DFT results

Crystal & System & Method & Remark & Result \\
\hline
amorphous InGaO_x (In/Ga = 1/5) & H atom (neighbours Ga at 1.66 Å (which has 3 O), Ga at 1.71 Å (4 O); nearest O at 2.46 and 2.63 Å) at an O vacancy holding one H (charge 0; as H on metal; the missing O was bonded to 3 Ga; nearest metals Ga at 1.8 Å, Ga at 1.9 Å, Ga at 2.2 Å, Ga at 3.3 Å and In at 3.9 Å) & LAK on r²SCAN geometries & a learned potential made the glass; the structure isn't a minimum in HSE06; this form is never the stable one in HSE06 & s contribution to the local spin moment in the PAW sphere 0.003 electrons \\
amorphous GaZnO_x (Ga/Zn = 2/1) & Zn atom (neighbours O at 1.89, 1.95, 1.97 and 2.01 Å; nearest metal Zn at 3.01 Å; 4.72 Å from the defect) at an O vacancy holding one H (charge 0; as H on metal; the missing O was bonded to 3 Ga; nearest metals Ga at 1.7 Å, Ga at 1.9 Å, Ga at 2.2 Å, Zn at 3.1 Å and Ga at 3.1 Å) & HSE06 on r²SCAN geometries & a learned potential made the glass; this form is never the stable one in HSE06 & s contribution to the local spin moment in the PAW sphere 0.003 electrons; p-orbital spin population in the atom's PAW sphere 0.003 electrons; spin-up minus spin-down d occupation in the atom's PAW sphere 0.002 electrons \\
In-Ga-Zn oxide (amorphous, 3:1:2 metal atomic ratio) & Zn atom (neighbours O at 1.95, 1.95 and 1.98 Å; H at 1.68 Å; nearest metal Ga at 3.15 Å; 1.68 Å from the defect) at interstitial H (charge 0; as H on metal; nearest metals Zn at 1.7 Å, Zn at 1.8 Å, Zn at 3.0 Å, In at 3.6 Å and In at 3.7 Å) & LAK on r²SCAN geometries & a learned potential made the glass; the structure isn't a minimum in HSE06; this form is never the stable one in HSE06 & s contribution to the local spin moment in the PAW sphere 0.004 electrons; p-orbital spin population in the atom's PAW sphere 0.017 electrons; spin-up minus spin-down d occupation in the atom's PAW sphere 0.040 electrons \\
amorphous Ga-Zn oxide (Ga:Zn = 1:5) & O atom (neighbours Zn at 1.87 Å (which has 2 O), Zn at 2.01 Å (4 O), Zn at 2.05 Å (4 O), Zn at 2.12 Å (4 O); 3.01 Å from the defect) at an O vacancy (charge +1; the missing O was bonded to 4 Zn; nearest metals Zn at 1.7 Å, Zn at 1.9 Å, Zn at 2.1 Å, Zn at 2.5 Å and Zn at 3.4 Å) & LAK on r²SCAN geometries & a learned potential made the glass; this form is never the stable one in HSE06 & s contribution to the local spin moment in the PAW sphere 0.002 electrons; p-orbital spin population in the atom's PAW sphere 0.050 electrons \\
amorphous Ga2O3 & H atom (neighbours Ga at 1.52 Å (which has 4 O); nearest O at 2.35 and 2.52 Å) at an O vacancy holding one H (charge 0; as H on metal; the missing O was bonded to 3 Ga; nearest metals Ga at 1.8 Å, Ga at 1.8 Å, Ga at 2.5 Å, Ga at 3.1 Å and Ga at 3.4 Å) & DFT (r2SCAN) & a learned potential made the glass; this form is never the stable one in HSE06 & s contribution to the local spin moment in the PAW sphere 0.008 electrons \\
amorphous InGaZnO$_{4}$ quenched at 3 K/ps & O atom (neighbours Ga at 1.88 Å (which has 3 O), Ga at 1.88 Å (4 O), Zn at 2.09 Å (4 O); 2.52 Å from the defect) at an O vacancy (charge +1; the missing O was bonded to 2 Ga and 2 Zn; nearest metals Ga at 1.8 Å, Zn at 2.0 Å, Zn at 2.3 Å, Ga at 2.4 Å and Ga at 3.6 Å) & LAK on r²SCAN geometries & a learned potential made the glass; this form is never the stable one in HSE06 & s contribution to the local spin moment in the PAW sphere 0.005 electrons; p-orbital spin population in the atom's PAW sphere 0.050 electrons \\
In-Ga-Zn oxide (amorphous, 2:1:3 metal atomic ratio) & In atom (neighbours O at 2.08, 2.12, 2.19, 2.29 and 2.40 Å; nearest metal Zn at 3.35 Å; 4.86 Å from the defect) at an O vacancy (charge +1; the missing O was bonded to 1 Ga and 3 Zn; nearest metals Ga at 1.8 Å, Zn at 1.9 Å, Zn at 2.4 Å, Zn at 2.4 Å and Zn at 3.3 Å) & HSE06 on r²SCAN geometries & a learned potential made the glass; it may ionize in a larger cell; this form is never the stable one in HSE06 & s contribution to the local spin moment in the PAW sphere 0.003 electrons; p-orbital spin population in the atom's PAW sphere 0.002 electrons; spin-up minus spin-down d occupation in the atom's PAW sphere 0.001 electrons \\
amorphous In-Ga-Zn oxide (In:Ga:Zn = 1:1:2) & In atom (neighbours O at 2.11, 2.14, 2.16, 2.21, 2.27 and 2.29 Å; nearest metal Zn at 2.85 Å; 3.87 Å from the defect) at interstitial H (charge 0; as H on metal; nearest metals Zn at 1.7 Å, Zn at 2.3 Å, In at 2.7 Å, Ga at 2.7 Å and Zn at 3.0 Å) & DFT (r2SCAN) & a learned potential made the glass; this form is never the stable one in HSE06 & s contribution to the local spin moment in the PAW sphere -0.001 electrons; p-orbital spin population in the atom's PAW sphere -0.001 electrons; spin-up minus spin-down d occupation in the atom's PAW sphere 0.001 electrons \\
amorphous In-Ga-Zn oxide (In:Ga:Zn = 4:2:3) & H atom (neighbours Zn at 1.80 Å (which has 4 O), In at 2.04 Å (5 O); nearest O at 2.31 and 2.46 Å) at interstitial H (charge 0; as H on metal; nearest metals Zn at 1.8 Å, In at 2.0 Å, Zn at 3.1 Å, In at 3.1 Å and Zn at 3.1 Å) & DFT (r2SCAN) & a learned potential made the glass; the structure isn't a minimum in HSE06; this form is never the stable one in HSE06 & s contribution to the local spin moment in the PAW sphere 0.154 electrons \\
In-Ga-Zn oxide (amorphous, 1:1:4 metal atomic ratio) & O atom (neighbours Zn at 1.90 Å (which has 3 O), Zn at 1.97 Å (4 O), Zn at 1.98 Å (4 O), Zn at 2.25 Å (5 O); 2.46 Å from the defect) at interstitial H (charge 0; as H on metal; nearest metals Zn at 1.7 Å, In at 2.0 Å, Zn at 2.7 Å, In at 2.8 Å and Zn at 3.2 Å) & LAK on r²SCAN geometries & a learned potential made the glass; the structure isn't a minimum in HSE06; this form is never the stable one in HSE06 & s contribution to the local spin moment in the PAW sphere 0.003 electrons; p-orbital spin population in the atom's PAW sphere 0.110 electrons \\
amorphous In-Ga-Zn oxide (In:Ga:Zn = 5:1:6) & Zn atom (neighbours O at 1.90, 1.98 and 2.00 Å; nearest metal Zn at 2.80 Å; 1.89 Å from the defect) with the most spin in its sphere at an O vacancy holding one H (charge 0; as H on metal; the missing O was bonded to 1 In and 3 Zn; nearest metals Zn at 1.9 Å, Zn at 2.0 Å, In at 2.2 Å, Zn at 2.2 Å and Zn at 3.1 Å) & HSE06 on r²SCAN geometries & a learned potential made the glass; it may ionize in a larger cell; this form is never the stable one in HSE06 & s contribution to the local spin moment in the PAW sphere 0.062 electrons; p-orbital spin population in the atom's PAW sphere 0.046 electrons; spin-up minus spin-down d occupation in the atom's PAW sphere 0.007 electrons \\
In-Ga-Zn oxide (amorphous, 2:3:1 metal atomic ratio) & O atom (neighbours Ga at 1.85 Å (which has 5 O), Zn at 2.11 Å (4 O), In at 2.14 Å (4 O), Zn at 2.16 Å (4 O); 3.32 Å from the defect) at an O vacancy (charge +1; the missing O was bonded to 1 In, 1 Ga and 1 Zn; nearest metals In at 1.9 Å, Zn at 2.3 Å, Ga at 2.6 Å, In at 3.0 Å and In at 3.2 Å) & HSE06 on r²SCAN geometries & a learned potential made the glass; this form is never the stable one in HSE06 & s contribution to the local spin moment in the PAW sphere 0.004 electrons; p-orbital spin population in the atom's PAW sphere 0.045 electrons \\
amorphous Ga-Zn oxide (Ga:Zn = 5:1) & Ga atom (neighbours O at 1.82, 1.85 and 1.86 Å; H at 1.67 Å; nearest metal Ga at 3.07 Å; 1.67 Å from the defect) at an O vacancy holding one H (charge 0; as H on metal; the missing O was bonded to 3 Ga; nearest metals Ga at 1.8 Å, Ga at 1.9 Å, Ga at 2.8 Å, Ga at 2.9 Å and Zn at 3.4 Å) & DFT (r2SCAN) & a learned potential made the glass; the structure isn't a minimum in HSE06; this form is never the stable one in HSE06 & s contribution to the local spin moment in the PAW sphere 0.020 electrons; p-orbital spin population in the atom's PAW sphere 0.035 electrons; spin-up minus spin-down d occupation in the atom's PAW sphere 0.005 electrons \\
amorphous InZnO_x (In/Zn = 1/5) & Zn atom (neighbours O at 2.06, 2.07, 2.07, 2.11 and 2.23 Å; nearest metal Zn at 2.81 Å; 4.23 Å from the defect) at an O vacancy (charge +1; the missing O was bonded to 3 In; nearest metals In at 2.0 Å, In at 2.0 Å, In at 2.2 Å, Zn at 3.2 Å and Zn at 3.2 Å) & HSE06 on r²SCAN geometries & a learned potential made the glass; it may ionize in a larger cell; this form is never the stable one in HSE06 & s contribution to the local spin moment in the PAW sphere 0.002 electrons; p-orbital spin population in the atom's PAW sphere 0.002 electrons; spin-up minus spin-down d occupation in the atom's PAW sphere 0.001 electrons \\
amorphous GaZnO_x (Ga/Zn = 1/1) & Zn atom (neighbours O at 1.98, 2.03, 2.07, 2.09 and 2.16 Å; nearest metal Ga at 2.92 Å; 4.75 Å from the defect) at an O vacancy holding one H (charge 0; as H on metal; the missing O was bonded to 2 Ga and 1 Zn; nearest metals Ga at 1.8 Å, Ga at 2.0 Å, Zn at 2.4 Å, Ga at 3.6 Å and Ga at 3.7 Å) & LAK on r²SCAN geometries & a learned potential made the glass; this form is never the stable one in HSE06 & s contribution to the local spin moment in the PAW sphere 0.002 electrons; p-orbital spin population in the atom's PAW sphere 0.002 electrons; spin-up minus spin-down d occupation in the atom's PAW sphere 0.003 electrons \\
amorphous In-Ga-Zn oxide (In:Ga:Zn = 4:1:1) & In atom (neighbours O at 2.04, 2.05, 2.05 and 2.09 Å; nearest metal Zn at 3.24 Å; 4.51 Å from the defect) at an O vacancy (charge +1; the missing O was bonded to 1 In, 1 Ga and 2 Zn; nearest metals Ga at 1.7 Å, Zn at 2.3 Å, In at 2.4 Å, Zn at 2.5 Å and Zn at 3.3 Å) & DFT (r2SCAN) & a learned potential made the glass; it may ionize in a larger cell; this form is never the stable one in HSE06 & s contribution to the local spin moment in the PAW sphere 0.002 electrons; p-orbital spin population in the atom's PAW sphere 0.001 electrons; spin-up minus spin-down d occupation in the atom's PAW sphere 0.000 electrons \\
amorphous InZnO_x (In/Zn = 1/3) & Zn atom (neighbours O at 2.01, 2.02, 2.02 and 2.11 Å; H at 1.80 Å; nearest metal Zn at 2.77 Å; 1.8 Å from the defect) at interstitial H (charge 0; as H on metal; nearest metals Zn at 1.8 Å, Zn at 1.8 Å, Zn at 2.4 Å, Zn at 3.0 Å and Zn at 3.1 Å) & DFT (r2SCAN) & a learned potential made the glass; the structure isn't a minimum in HSE06; this form is never the stable one in HSE06 & s contribution to the local spin moment in the PAW sphere -0.003 electrons; p-orbital spin population in the atom's PAW sphere 0.013 electrons; spin-up minus spin-down d occupation in the atom's PAW sphere 0.043 electrons \\
amorphous In-Ga-Zn oxide (In:Ga:Zn = 2:1:2) & O atom (neighbours Ga at 1.84 Å (which has 3 O), Zn at 2.01 Å (4 O), In at 2.23 Å (5 O), Ga at 2.31 Å (5 O); 2.82 Å from the defect) at an O vacancy (charge +1; the missing O was bonded to 2 Ga and 1 Zn; nearest metals Ga at 1.6 Å, Ga at 1.9 Å, Zn at 2.1 Å, Zn at 3.0 Å and In at 3.2 Å) & LAK on r²SCAN geometries & a learned potential made the glass; this form is never the stable one in HSE06 & s contribution to the local spin moment in the PAW sphere 0.005 electrons; p-orbital spin population in the atom's PAW sphere 0.054 electrons \\
In-Ga-Zn oxide (amorphous, 1:3:6 metal atomic ratio) & Zn atom (neighbours O at 1.93, 1.95 and 2.09 Å; nearest metal Ga at 2.68 Å; 4.52 Å from the defect) at an O vacancy holding one H (charge 0; as H on metal; the missing O was bonded to 1 Ga and 3 Zn; nearest metals Ga at 1.8 Å, Zn at 2.0 Å, Zn at 2.0 Å, Zn at 2.6 Å and In at 3.3 Å) & DFT (r2SCAN) & a learned potential made the glass; this form is never the stable one in HSE06 & s contribution to the local spin moment in the PAW sphere 0.010 electrons; p-orbital spin population in the atom's PAW sphere 0.029 electrons; spin-up minus spin-down d occupation in the atom's PAW sphere 0.034 electrons \\
amorphous GaZnO_x (Ga/Zn = 1/2) & Zn atom (neighbours O at 1.95, 1.96, 2.02 and 2.10 Å; H at 1.86 Å; nearest metal Zn at 2.88 Å; 1.86 Å from the defect) at interstitial H (charge 0; as H on metal; nearest metals Zn at 1.9 Å, Zn at 1.9 Å, Zn at 2.8 Å, Ga at 2.9 Å and Ga at 3.4 Å) & LAK on r²SCAN geometries & a learned potential made the glass; the structure isn't a minimum in HSE06; this form is never the stable one in HSE06 & s contribution to the local spin moment in the PAW sphere -0.008 electrons; p-orbital spin population in the atom's PAW sphere 0.001 electrons; spin-up minus spin-down d occupation in the atom's PAW sphere 0.054 electrons \\
amorphous InGaO_x (In/Ga = 1/2) & O atom (neighbours Ga at 1.84 Å (which has 4 O), Ga at 1.85 Å (4 O), In at 2.20 Å (4 O); 3.03 Å from the defect) at an O vacancy (charge +1; the missing O was bonded to 1 In and 2 Ga; nearest metals Ga at 1.7 Å, In at 2.1 Å, Ga at 2.5 Å, In at 3.1 Å and Ga at 3.6 Å) & DFT (r2SCAN) & a learned potential made the glass; this form is never the stable one in HSE06 & s contribution to the local spin moment in the PAW sphere 0.009 electrons; p-orbital spin population in the atom's PAW sphere 0.065 electrons \\
In-Ga-Zn oxide (amorphous, 1:4:1 metal atomic ratio) & In atom (neighbours O at 2.11, 2.20, 2.20, 2.23, 2.24 and 2.33 Å; nearest metal Ga at 3.26 Å; 4.68 Å from the defect) at an O vacancy (charge +1; the missing O was bonded to 1 In, 2 Ga and 1 Zn; nearest metals In at 2.1 Å, Ga at 2.4 Å, Zn at 2.6 Å, Ga at 2.8 Å and Zn at 3.2 Å) & LAK on r²SCAN geometries & a learned potential made the glass; this form is never the stable one in HSE06 & s contribution to the local spin moment in the PAW sphere 0.003 electrons; p-orbital spin population in the atom's PAW sphere -0.001 electrons; spin-up minus spin-down d occupation in the atom's PAW sphere 0.000 electrons \\
In-Ga-Zn oxide (amorphous, 1:3:2 metal atomic ratio) & Ga atom (neighbours O at 1.86, 1.88, 1.88 and 1.94 Å; nearest metal Ga at 3.04 Å; 3.99 Å from the defect) at an O vacancy holding one H (charge 0; as H on metal; the missing O was bonded to 1 Ga and 3 Zn; nearest metals Zn at 1.4 Å, Ga at 1.8 Å, Ga at 3.2 Å, Zn at 3.4 Å and Ga at 3.6 Å) & LAK on r²SCAN geometries & a learned potential made the glass; this form is never the stable one in HSE06 & s contribution to the local spin moment in the PAW sphere 0.002 electrons; p-orbital spin population in the atom's PAW sphere 0.002 electrons; spin-up minus spin-down d occupation in the atom's PAW sphere 0.000 electrons \\
In-Ga-Zn oxide (amorphous, 3:1:1 metal atomic ratio) & O atom (neighbours Ga at 1.87 Å (which has 3 O), In at 2.07 Å (4 O), In at 2.17 Å (5 O); 2.15 Å from the defect) at an O vacancy (charge +1; the missing O was bonded to 2 In and 1 Ga; nearest metals Ga at 1.9 Å, In at 2.2 Å, In at 2.6 Å, In at 3.5 Å and In at 3.7 Å) & HSE06 on r²SCAN geometries & a learned potential made the glass; it may ionize in a larger cell; this form is never the stable one in HSE06 & s contribution to the local spin moment in the PAW sphere 0.013 electrons; p-orbital spin population in the atom's PAW sphere 0.025 electrons \\
amorphous InGaO_x (In/Ga = 1/1) & In atom (neighbours O at 2.14, 2.17, 2.18, 2.24, 2.27 and 2.37 Å; nearest metal Ga at 2.99 Å; 3.95 Å from the defect) at an O vacancy (charge +1; the missing O was bonded to 2 In and 1 Ga; nearest metals In at 2.1 Å, In at 2.3 Å, Ga at 3.3 Å, In at 3.4 Å and In at 3.6 Å) & DFT (r2SCAN) & a learned potential made the glass; it may ionize in a larger cell; this form is never the stable one in HSE06 & s contribution to the local spin moment in the PAW sphere 0.004 electrons; p-orbital spin population in the atom's PAW sphere 0.000 electrons; spin-up minus spin-down d occupation in the atom's PAW sphere 0.000 electrons \\